Simulation summary

Compound  Symmetry  Functional  Remark  Highest zone-center phonon [cm⁻¹]
orthorhombic CaZr2IrO8  Cmmm  r²SCAN  without LO-TO splitting  807
triclinic CoMoO3(SeO3)·H2O  P-1  r2SCAN+U  without LO-TO splitting  3433